DFT results

Measurements on GeSeS (β) find a density of 3.6 g/cm³ (phase obtained by shock compression). Within r²SCAN+rVV10, GeSeS (P-4) is found to have a ρ of 4.05 g/cm^3, an energy above the lowest-energy combination of other phases of 3 meV atom⁻¹ and a cohesive energy of the solid of 3.63 eV per atom.
Within r²SCAN+rVV10, ZrTiWO₇ (P2₁/c) is found to have a ρ of 6.29 g/cm^3 and a cohesive energy of the solid of 6.97 eV per atom.
Within r2SCAN, ZrTa2Zn (Pmma) is found to have a ρ of 11.83 g/cm^3, an energy above the lowest-energy combination of other phases of 12 meV atom⁻¹, a cohesive energy of the solid of 5.92 eV per atom and a DOS at E_F of 0.74 per eV per atom.
Within r2SCAN, AlHfVO₆ (C2) is found to have a ρ of 5.70 g/cm^3, an energy above the lowest-energy combination of other phases of 49 meV atom⁻¹ and a cohesive energy of the solid of 6.64 eV per atom.